Computed values

[harmonic transition-state theory on optB88-vdW//rev-vdW-DF2] surface reaction AlHF_ads → AlF_ads + H_ads on single-crystal Pt(111) (remark: the same calculation in rev-vdW-DF2 missed its lab check on barriers; the saddle is mainly another motion than the bond's breaking): log10 of the forward rate constant in s⁻¹ (200 °C) = 11.8, log10 of the forward rate constant in s⁻¹ (300 °C) = 12.0, log10 of the forward rate constant in s⁻¹ (400 °C) = 12.1, log10 of the backward rate constant in s⁻¹ (300 °C, per site at unit coverages) = 1.0
[harmonic transition-state theory on rev-vdW-DF2] Si3H8* → SiH3SiH2SiH2* + H* on a NiSi(111) slab (Ni/Si-terminated) with a preadsorbed Cp coverage of 1.9 nm⁻², 1.54 nm² cell (remark: this method missed its lab check on clean surfaces' barriers; getting through the layer probably has a higher barrier): log10 of the forward rate constant in s⁻¹ (200 °C) = 10.8, log10 of the forward rate constant in s⁻¹ (300 °C) = 11.0, log10 of the forward rate constant in s⁻¹ (400 °C) = 11.1, log10 of the backward rate constant in s⁻¹ (300 °C, per site at unit coverages) = 0.7, log10 of the reaction probability per collision from the gas (300 °C, if the layer doesn't block it) = -0.9
[harmonic transition-state theory on r²SCAN+rVV10//rev-vdW-DF2] CH3CH(CH3)OH* dissociation into CH3CH(CH3)O* + H* on the Ru(0001) surface at an acac coverage of 2.5 nm⁻², 1.59 nm² cell, acac: acetylacetonate (remark: the same calculation in rev-vdW-DF2 missed its lab check on clean surfaces' barriers; the barrier may be too high, as the path starts above the reactants' lowest state; may be too fast, as any rise to the separated fragments isn't counted): log10 of the forward rate constant in s⁻¹ (200 °C) = 7.1, log10 of the forward rate constant in s⁻¹ (300 °C) = 8.2, log10 of the forward rate constant in s⁻¹ (400 °C) = 9.0
[harmonic transition-state theory on rev-vdW-DF2] dissociation of adsorbed HCHO into adsorbed HCO and H on Rh(111) at an EtCp precoverage of 1.9 nm⁻², 1.57 nm² cell (remark: this method missed its lab check on clean surfaces' barriers): log10 of the forward rate constant in s⁻¹ (200 °C) = 12.8, log10 of the forward rate constant in s⁻¹ (300 °C) = 12.8, log10 of the forward rate constant in s⁻¹ (400 °C) = 12.8, log10 of the backward rate constant in s⁻¹ (300 °C, per site at unit coverages) = 6.1